DFT results

When TaW2Pb (Ama2) is calculated with DFT (PBEsol), the ΔE_f is 0.50 eV atom⁻¹.
We ran hybrid DFT (HSE06) on Sc2FeSn4Ge2 (I4/mmm) and found that its ΔE_f is 0.00 eV atom⁻¹.
We ran mBEEF on BeCu2ZrS4 (I-42m) (remark: doubtful: it includes the strain energy of another functional's geometry) and found that its ΔE_f is -0.95 eV atom⁻¹.
We ran PET-OMat-S (machine-learned potential) on La8Sb2Te4SeS (C2/m) and found that its ΔE_f is -1.64 eV atom⁻¹.
We ran SOGGA on Fe3Co3Pt2 (Pmm2) (remark: doubtful: it includes the strain energy of another functional's geometry) and found that its ΔE_f is -0.05 eV atom⁻¹.
When In4BiAs2Sb (P-4m2) is calculated with WC (remark: doubtful: it includes the strain energy of another functional's geometry), the ΔE_f is -0.07 eV atom⁻¹.
We ran optB88-vdW on SrMg2Au2Pb2 (R-3m) (remark: doubtful: it includes the strain energy of another functional's geometry) and found that its ΔE_f is -0.43 eV atom⁻¹.
When LaAlTiO5 (C2/c) is calculated with DFT (PBEsol), the ΔE_f is -3.26 eV atom⁻¹.
We ran DFT (PBEsol) on NiAg (Pmma) and found that its ΔE_f is 0.27 eV atom⁻¹.
When NbV2Pb6 (C222) is calculated with PET-OMat-S (machine-learned potential), the ΔE_f is 0.51 eV atom⁻¹.
When RhCo3Ag2 (Amm2) is calculated with hybrid DFT (HSE06), the ΔE_f is 0.06 eV atom⁻¹.
When MgGeIn2Sb2O8 (Cm) is calculated with BLYP (remark: doubtful: it includes the strain energy of another functional's geometry), the ΔE_f is -1.37 eV atom⁻¹.
When Ba2IrC6 (Fm-3m) is calculated with DFT (LDA) (remark: doubtful: it includes the strain energy of another functional's geometry), the ΔE_f is 1.50 eV atom⁻¹.
We ran SevenNet-l3i5 (machine-learned potential) on PbCa3O4 (Pm-3m) and found that its ΔE_f is -2.39 eV atom⁻¹.
We ran hybrid DFT (HSE06) on HfTiFe3P2 (R3m) and found that its ΔE_f is -0.30 eV atom⁻¹.
When L12 Fe3Ga (Pm-3m) is calculated with SevenNet-0 (machine-learned potential), the ΔE_f is -0.20 eV atom⁻¹.
When Li3VS3Te (R3m) is calculated with DFT (r2SCAN), the ΔE_f is -1.15 eV atom⁻¹.
When C2H12Al2N2 (P21/c) is calculated with PBEsol+D3(BJ) (remark: doubtful: it includes the strain energy of another functional's geometry), the ΔE_f is -0.22 eV atom⁻¹.
When Ca3NbFe2S9 (P-3m1) is calculated with hybrid DFT (HSE06) (remark: doubtful: it includes the strain energy of another functional's geometry), the ΔE_f is -0.95 eV atom⁻¹.
When Hf5Zn2Al (I4/mmm) is calculated with RPA@r2SCAN, the ΔE_f is -0.17 eV atom⁻¹.
When LiHg2AlSe4 (I-4) is calculated with SevenNet-l3i5 (machine-learned potential), the ΔE_f is -0.64 eV atom⁻¹.
We ran MACE-MPA-0 (machine-learned potential) on MgPdRuGe2 (I-4m2) and found that its ΔE_f is -0.32 eV atom⁻¹.
We ran MS-B86bl on Al9Ga3N2 (P-3m1) (remark: doubtful: it includes the strain energy of another functional's geometry) and found that its ΔE_f is -0.03 eV atom⁻¹.
We ran MACE-MPA-0 (machine-learned potential) on Cr3GaN (Cmcm) and found that its ΔE_f is -0.26 eV atom⁻¹.
We ran r2SCAN+D3(BJ) on C5H9Cl4Hg2NO2 (P1) and found that its ΔE_f is -0.53 eV atom⁻¹.
When PtSiCSn (Pmm2) is calculated with DFT (PBEsol), the ΔE_f is 0.17 eV atom⁻¹.
When SnGaF5 (Immm) is calculated with SevenNet-l3i5 (machine-learned potential), the ΔE_f is -2.49 eV atom⁻¹.
When NbCo4Al3 (P4/mmm) is calculated with RPA@PBEsol (remark: doubtful: it includes the strain energy of another functional's geometry), the ΔE_f is -0.39 eV atom⁻¹.
We ran DFT (r2SCAN) on SrCaHf2O6 (Pmn21) (remark: doubtful) and found that its ΔE_f is -3.74 eV atom⁻¹.
We ran vdW-DF-C09 on MgCuSSe (R3m) (remark: doubtful: it includes the strain energy of another functional's geometry) and found that its ΔE_f is -0.66 eV atom⁻¹.
We ran MS2 on Mg2Y3Al (P-3m1) (remark: doubtful: it includes the strain energy of another functional's geometry) and found that its ΔE_f is -0.26 eV atom⁻¹.
When MnCoC2 (Pm) is calculated with optPBE-vdW, the ΔE_f is 0.45 eV atom⁻¹.